Calculated properties

Compound	Symmetry	System	Method	Remark	Result
hexagonal La2O3	P-3m1	Si_La-Y_La associate, charge +1, atom: Si with 4 O at 1.64 to 1.68 Å, part of the defect	PBEsol ΔSCF on r2SCAN geometries	such values missed their lab check; the frozen core may make Si's shifts 10 to 20% too large	ΔEB(Si 2p) relative to Si_La (q = +1) -0.03 eV
TaH2Cp2 adsorbed on N-terminated ε-TaN(10-11)	-	-	RPBE//rev-vdW-DF2	the same calculation in rev-vdW-DF2 missed its lab check; an adsorbate's ring lies on the surface, and has nearly left its metal	E_f [reference phases: Ta(s), CH4(g), H2(g)] 10.87 eV
heavily selenium-doped AlN (P63mc, 2.78% of the nitrogen replaced, 1.3×10²¹ dopant atoms/cm³)	-	periodic array of neutral dopants, undoped r2SCAN lattice, site symmetry m, no SOC	LAK on r2SCAN geometries	not checked against measurements	calculated forbidden energy gap of the dopant-free host 5.365 eV
RuAl	Pm-3m	Be on Al's site	optB86b-vdW on r2SCAN geometries	not checked against measurements	defect formation energy of dissolved Be, chemical potentials fixed by bulk Be and bulk Al 1.37 eV
(001) facet of monoclinic-phase HfO2, fluorinated to 7.6 bridging F per nm²	-	surface Hf atom (bonded to 4 O and 2 F, and to Cl of the adsorbate; 1.1 Å below the adsorbate-free surface's top heavy atom) beside reacted SiCl4 (split into Cl3Si (on Hf and O) and Cl (on Hf)), adsorbed at a surface density of 0.95 × 10¹⁴ per cm²	r2SCAN on r2SCAN+rVV10 geometries	one of several forms of this termination; the surface is metastable, as it has a lower form; other products may be lower	Bader effective charge of hafnium in the ground state 2.64 e; Q_Bader of Hf (final state, incl. core-hole charge) 2.80 e
pristine InP(110)	-	band of the C-H stretch of CH3 bonded to N (the lower in wavenumber of 2 such; one mode per cell) at the reacting site after the step SiMe3(NMe2) → SiMe3* + NMe2*, 1.5 nm² supercell	PBEsol	the product may have lower forms	harmonic vibrational frequency 2825 1/cm
unmodified nickel (111)	-	ordered monolayer of the alcohol C4H10O (R-OH → RO* + ½ H2, R = butyl), Γ = 5.5 molecules nm⁻², 2/cell	optB88-vdW on rev-vdW-DF2 geometries	not checked against measurements; uncertain by about 0.2 μB	FM slab spin moment difference, coated minus uncoated 0.1 μB per molecule
θ-Al2O3	-	F_O-H_i associate, charge -1, spin 1/2, on the O site with 3 Al at a mean 1.83 Å, about C1 symmetry, nucleus: O with 4 Al at 1.80 to 1.97 Å, 1.8 Å from the atom with the most spin	DD-PBE0 on HSE06 geometries	this charge is never the stable one	¹⁷O isotropic hyperfine coupling constant -90.0 MHz; A_dip(¹⁷O) (A∥ = A_iso + 2A_dip) -6.65 MHz; ¹⁷O quadrupole coupling constant 0.38 MHz; net spin within the atom's Voronoi cell 0.056 electrons
β-Ga2O3	C2/m	Fe_Ga-Ge_Ga associate, charge +1, spin 5/2, on the Ga site with 4 O at a mean 1.84 Å and the Ga site with 6 O at a mean 2.00 Å, about C1 symmetry, nucleus: O with 3 Ga at 1.87 to 2.09 Å and 1 Fe at 2.05 Å, 2.05 Å from the atom with the most spin	r2SCAN on HSE06 geometries	-	¹⁷O quadrupole coupling constant -2.52 MHz; net spin within the atom's Voronoi cell 0.098 electrons
Zn2SnO4 (P4122) with 25% Ta substitution for Sn (3.1×10²¹ cm⁻³)	-	periodic neutral impurities, r2SCAN lattice of the undoped host, spin-orbit coupling neglected	HSE06 on r2SCAN geometries	not checked against measurements	penetration of the Fermi level into the rigid conduction band of the undoped host filled with as many electrons 1.938 eV; density of states at EF with the host bands unperturbed and EF shifted to give the same electron concentration 3.4e+21 per eV per cm³
β-Si3N4	-	Ge_Si-P_Si associate, spin magnetic moments of 1 and 0 μB in charge states 0 and -1, respectively, metastable in charge state 0	HSE06	one charge is never the lowest (negative U); it has rearranged away from the named sites	(1-/0) thermodynamic transition level above the valence band edge 2.91 eV; (1-/0) thermodynamic transition level below the conduction band edge 2.86 eV
reaction SiCl* → Cl* + Si* on Si-terminated NbSi2(10-12) precovered with 3.9 N per nm²	-	1.53 nm² surface supercell	RPBE//rev-vdW-DF2	the layer has a lower arrangement that the search missed; the surface itself rearranges; the search may have missed a lower arrangement of the layer	transition-state energy relative to that on the clean surface, both referenced to the gas phase 0.01 eV
O vacancy with added H near the amorphous SiO2/amorphous InGaZnO4 interface	-	z = 3.1 Å into amorphous InGaZnO4, with z = 0 at interface 2	HSE06	one site in one model; a lower structure may be missing; the passivant doesn't stay bonded at the defect; an unsure charge correction; its depth differs with its charge; not checked against measurements	Eb(H) at EF = EV of a-InGaZnO4 (vs. free H atom, Eb > 0 means bound) 5.19 eV; Eb(H) at EF = midgap of a-InGaZnO4 (vs. free H atom, Eb > 0 means bound) 3.88 eV
the gas-phase protolysis MoOCl3 + (CH3)3CNH2 → MoO((CH3)3CNH)Cl2 + HCl	-	-	transition-state theory with Eckart tunneling on PBE0-D3(BJ)//ωB97X-D3(BJ)	the same calculation in ωB97M-V missed its lab check on rates; the pair may be trapped as a complex	log10 k_HPL at 100 °C (k in cm³/molecule/s) -18.1; log10 k_HPL at 200 °C (k in cm³/molecule/s) -17.6; log10 k_HPL at 300 °C (k in cm³/molecule/s) -17.3; log10 k_HPL at 400 °C (k in cm³/molecule/s) -17.0
α-cristobalite SiO2(101) surface with 4.9 single silanol groups/nm²	-	reaction Mg-O-H* + TiCl4 → Mg-O-TiCl3* + HCl (next cycle's ligand exchange; following O-H* + MgCp2 → O-Mg(C5H5)* + CpH and then O-Mg(C5H5)* + H2O → O-Mg(OH)* + CpH; the grafted Mg is bonded to two O and one OH of the surface), 1.63 nm² surface cell	RPBE//r2SCAN+rVV10	r2SCAN+rVV10 missed its lab check on barriers; the reference surface relaxed to a lower form; the starting fragment isn't quite the equation's	ETS relative to the separated reactants 0.17 eV; reverse barrier from the adsorbed products 0.41 eV
reaction AlH3(N(CH3)3)* → AlH3* + N(CH3)3* on Al/Sc-terminated Al3Sc(111) precovered with 2.5 acac per nm²	-	2.03 nm² cell, acac: acetylacetonate	optB88-vdW//rev-vdW-DF2	the same calculation in rev-vdW-DF2 missed its lab check on clean surfaces' barriers; the barrier may be too high, as the path starts above the reactants' lowest state	transition-state energy relative to the gas-phase reactant 0.40 eV
Ga-doped wurtzite Zn0.67Mg0.33O with Ga on 8.33% of cation sites and charge-compensating vacancies on 4.17% of cation sites	-	zero stress, single Zn26Mg16Ga4O48 SQS, homogeneous polarization switching via the nonpolar h-BN-like phase	r2SCAN+rVV10	not checked against measurements	ferroelectric switching barrier 27.9 meV per formula unit; energy of the switched state relative to the initial state, with the dopant sites unchanged 17.6 meV per formula unit
amorphous In-Ga-Zn-O (In:Ga:Zn = 3:2:1)	-	O atom (neighbours Zn at 1.93 Å (which has 4 O), Zn at 1.96 Å (5 O), Zn at 1.97 Å (4 O), In at 2.08 Å (5 O)), defect-free, melt-quenched sample 3, broadened by 1 eV, energy scale aligned to the experimental peak of ZnO	r2SCAN with a full core hole	not checked against measurements; a learned potential made the glass	O K-edge XANES peak height (absolute cross section, peak 1 of 3) 1.05 Mb; X-ray absorption cross-section σ at the 2nd of 3 O K-edge peaks 0.76 Mb; O K-edge NEXAFS cross section at the 3rd of 3 maxima 0.36 Mb
ZrO2	Pca21	Na on Zr's site, in the growth that favours it most, with chemical potentials relative to the elements of -2.29 eV for Na and -8.99 eV for Zr	r2SCAN with HSE06 band edges	not checked against measurements	formation energy at the VBM for charge state +1 3.69 eV
a shorted capacitor of polar (Pca21) HfO2 (001) between W(110) electrodes	-	8 cation planes thick, bcc W strained to fit the film, abrupt single-domain model, polarization counted from cubic fluorite, with 1 O added for each outermost cation at its top interface, polarized away from the top interface	r2SCAN+rVV10	not checked against measurements	shift in the top-electrode electron injection barrier, referenced to the stoichiometric interface 0.26 eV
Mo on W's site in free-standing monolayer WS2 (2H) under 2% biaxial compression	-	-	HSE06	a lower bound, as the guest's own compounds aren't counted; not checked against measurements	formation energy of the neutral defect under W-rich conditions, with μ_Mo referenced to bcc Mo -0.21 eV; formation energy of the neutral defect under S-rich conditions, with μ_Mo referenced to bcc Mo -2.91 eV
AlN	-	Pd_Al, charge +2, spin 1/2, about Cs symmetry, nucleus: N with 3 Al at 1.94 to 1.96 Å and 1 Pd at 1.96 Å, 1.96 Å from the atom with the most spin	HSE06	-	¹⁴N isotropic hyperfine coupling constant 1.22 MHz; ¹⁴N anisotropic hyperfine constant b (A∥ = a + 2b) 3.35 MHz; e²Qq/h (¹⁴N) 6.13 MHz; asymmetry parameter η 0.06; net spin within the atom's Voronoi cell 0.042 electrons; PAW-sphere s spin population of the atom 0.001 electrons
ruthenium(0001) carrying a quarter monolayer of oxygen in hcp hollows, (2×2)	-	band of the antisymmetric Ru-O stretch of O bonded to C and three Ru (one mode per cell) at the reacting site after the step MeOH → OMe* + H* (MeOH dissociates at a bond to H), 1.0 nm² supercell	r2SCAN+rVV10	such values missed their lab check in r2SCAN+rVV10; the product may have lower forms	harmonic vibrational frequency 369 1/cm; harmonic freq. (deuterated, H → D) 354 1/cm
Ir(111)/bcc Ta(110) CSL heterointerface containing Ti	-	one solute atom per 0.77 nm², with Ta strained 0.8% and -1.3% to fit a 6:5 surface-cell match at 19.5° rotation	PBEsol	the same calculation in r2SCAN missed its lab check; an idealized interface, with no sites tried inside the Ta; the conductor would break within itself first	change in Griffith work of interfacial separation per solute atom (Rice-Wang, negative if embrittling), solute on the tantalum fracture surface 3.25 eV
gas-phase dissociative electron attachment e⁻ + Co(acac)(CO) → Co(CO)⁻ + acac	-	acac: acetylacetonato	B2GP-PLYP-D3(BJ)//ωB97X-D3(BJ)	not checked against measurements	thermodynamic energy threshold E_thr at 0 K 4.13 eV
surface reaction CH2C(O)CHCC(ads) + O(ads) → CHC(O)CHCC(ads) + OH(ads) on Rh(100)	-	-	optB88-vdW//rev-vdW-DF2	the same calculation in rev-vdW-DF2 missed its lab check; the barrier may be too low, as DFT didn't follow the whole path	transition-state energy relative to the separately adsorbed reactants 1.44 eV
an extra Ir atom in amorphous ZnSnO3	-	charge -1, Fermi level at mid-gap, mean over cells' lowest sites	DD-PBE0 on r2SCAN geometries	not checked against measurements; a learned potential made the glass; charge or spin leaves the guest in some cells; an electronic state is unsure	solution energy relative to a free Ir atom -2.27 eV
gaseous GaMe3(NCMe)	-	name: (acetonitrile)trimethylgallium	G0W0@ωB97X-D3(BJ)//ωB97X-D3(BJ)	not checked against measurements	vertical ionization energy from occupied level 2 (counted from the HOMO, degenerate levels as one) 11.9 eV; vertical ionization energy from occupied level 3 (counted from the HOMO, degenerate levels as one) 12.7 eV; vertical ionization energy from occupied level 4 (counted from the HOMO, degenerate levels as one) 13.0 eV; vertical ionization energy from occupied level 5 (counted from the HOMO, degenerate levels as one) 13.7 eV; vertical ionization energy from occupied level 6 (counted from the HOMO, degenerate levels as one) 15.8 eV; vertical ionization energy from occupied level 7 (counted from the HOMO, degenerate levels as one) 17.0 eV
rutile SnO2	P4_2/mnm	V_O, spin magnetic moments of 0 and 1 μB in charge states +2 and +1, respectively	HSE06	from an extrapolated curve; such values missed their lab check	energy released on relaxing charge state +1 from the equilibrium geometry of charge state +2 to its own 0.72 eV; dimensionless Huang–Rhys coupling constant S for the defect relaxing in charge state +1 from its charge +2 geometry 24
GaN	-	Cd_Ga, charge 0, spin 1/2, about Cs symmetry, nucleus: N with 3 Ga at 1.94 to 1.95 Å and 1 Cd at 2.26 Å, with the most spin	HSE06	-	¹⁴N isotropic hyperfine coupling constant 20.7 MHz; ¹⁴N anisotropic hyperfine constant b (A∥ = a + 2b) 27.0 MHz; e²Qq/h (¹⁴N) 3.74 MHz; asymmetry parameter η 0.03; net spin within the atom's Voronoi cell 0.560 electrons; PAW-sphere s spin population of the atom 0.015 electrons
reaction Co(CO)3(NO)* → Co(CO)3* + NO* on Si-terminated CoSi2(111) whose surface already holds 5.4 CH3 per nm²	-	1.12 nm² surface supercell	harmonic transition-state theory on r2SCAN+rVV10//rev-vdW-DF2	the same calculation in rev-vdW-DF2 missed its lab check on clean surfaces' barriers; the surface itself rearranges; any barrier to entering the layer is left out; may be too fast, as any rise to the separated fragments isn't counted	common logarithm of the reaction probability per surface collision from the gas phase at 300 °C, layer blocking not included 0.0
3C-SiC	F-43m	Ag_Si, 3C polytype, charge 0, spin 3/2, about Td symmetry, nucleus: Si with 4 C at 1.88 to 1.89 Å, 6.18 Å from the atom with the most spin, mean of 12 alike	HSE06	the isotropic part lacks core polarization	isotropic ²⁹Si hyperfine parameter A_iso -0.65 MHz; axial spin-dipolar term b of the ²⁹Si A-tensor (A∥ = a_iso + 2b) -0.34 MHz